Calculated properties

[rev-vdW-DF2] HCOOH adsorbed on CH₂CHCH₂-precovered Mo(110) with 2.7 CH₂CHCH₂ per nm², 1.12 nm² of surface per periodic cell (remark: this method missed its lab check on clean surfaces): adsorption energy (negative if bound) = -1.31 eV, change in adsorption energy from the clean surface (positive if weaker) = 0.38 eV
[r2SCAN+rVV10] SiMe3Cl adsorbed on bare bixbyite In2O3(111), coverage 0.56 per nm², intact (remark: not checked against measurements; at best metastable, as a reacted form is lower in r2SCAN+rVV10): adsorption energy (negative if bound) = -1.00 eV
[r2SCAN+rVV10] MeCpH adsorbed on bare Cu(111), intact molecule, surface coverage 1.14 nm^-2 (remark: this method missed its lab check): adsorption energy (negative if bound) = -0.97 eV
[RPBE-D3//r2SCAN+rVV10] acetylacetone (enol) adsorbed on bare bixbyite Y2O3(111), intact molecule, surface coverage 0.52 nm^-2 (remark: at best metastable, as a reacted form is lower in r2SCAN+rVV10): adsorption energy (negative if bound) = -1.58 eV
[r2SCAN+rVV10] Hf(NEt2)4 adsorbed on Si(100)-(2×1), with one OH and one H on each dimer, and every OH on the same side of the row, coverage 0.42 per nm², intact (remark: not checked against measurements; at best metastable, as a reacted form is lower in r2SCAN+rVV10): adsorption energy (negative if bound) = -1.06 eV
[HSE06-D3//r2SCAN+rVV10] HfCp2Cl2 adsorbed on hydroxylated monoclinic HfO2(-111), with 2.3 terminal OH and 2.3 bridging OH per nm², intact molecule, surface coverage 0.76 nm^-2 (remark: not checked against measurements): adsorption energy (negative if bound) = -1.96 eV
[r2SCAN+rVV10//rev-vdW-DF2] Al(N(CH₃)₂)2(acetylacetonate) adsorbed on IrAl(110) with mixed Al–Ir termination, acac: acetylacetonate (remark: the same calculation in rev-vdW-DF2 missed its lab check): adsorption energy (negative if bound) = -3.13 eV, formation energy (against Al(s), CH4(g), H2O(g), NH3(g) and H2(g)) = 4.77 eV
[ωB97M-V//r2SCAN+rVV10] Hf(OtBu)4 adsorbed on amorphous Si3N4 with 4.3 NH2 and 4.3 NH per nm², intact molecule, surface coverage 0.43 nm^-2 (remark: not checked against measurements; one small patch, and a learned potential made the glass; the surface is metastable, as it has a lower form): adsorption energy (negative if bound) = -1.33 eV
[RPA@PBEsol//r2SCAN+rVV10] RuO4 adsorbed on amorphous SiO2 with 4.1 Si-CH3 per nm², coverage 0.69 per nm², intact (remark: not checked against measurements; one small patch, and a learned potential made the glass; at best metastable, as a reacted form is lower in r2SCAN+rVV10): adsorption energy (negative if bound) = -0.39 eV
[r2SCAN+rVV10 in VASP] HfI₄ adsorbed on hydroxylated α-Al₂O₃(0001) with 15.3 × 10¹⁴ bridging OH per cm², intact molecule, surface coverage 0.73 nm^-2 (remark: not checked against measurements): adsorption energy (negative if bound) = -2.78 eV
[RPBE//rev-vdW-DF2] HN(CH₃)₂ bound to the Si-terminated (210) face of TiSi (unit cell with b < c < a) (remark: the same calculation in rev-vdW-DF2 missed its lab check): adsorption energy (negative if bound) = -0.64 eV, formation energy (against CH4(g), NH3(g) and H2(g)) = 1.55 eV
[optB88-vdW//rev-vdW-DF2] N2O adsorbed on Co(0001) (remark: the same calculation in rev-vdW-DF2 missed its lab check; some starts fell apart, so it may be short-lived): adsorption energy (negative if bound) = -0.82 eV, formation energy (against NH3(g), H2O(g) and H2(g)) = 3.48 eV
[r2SCAN+rVV10] EtNH2 adsorbed on TiN(111), with a full layer of NH in the places of the next N, intact molecule, surface coverage 1.08 nm^-2 (remark: not checked against measurements; an idealized termination): adsorption energy (negative if bound) = -0.40 eV
[rev-vdW-DF2] SiH₃ adsorbed on a bare NiAl(110) slab, intact molecule, surface coverage 1.08 nm^-2 (remark: the same calculation in r2SCAN+rVV10 missed its lab check): adsorption energy (negative if bound) = -2.56 eV
[rev-vdW-DF2] C₂H₂ adsorbed on tetragonal MoSi₂(110) with mixed Mo/Si termination (remark: this method missed its lab check): adsorption energy (negative if bound) = -3.12 eV, formation energy (against CH4(g) and H2(g)) = 1.38 eV
[ωB97M-V//r2SCAN+rVV10] Si(OEt)4 adsorbed on bare monoclinic ZrO2(-111), coverage 0.75 per nm², intact (remark: not checked against measurements): adsorption energy (negative if bound) = -3.42 eV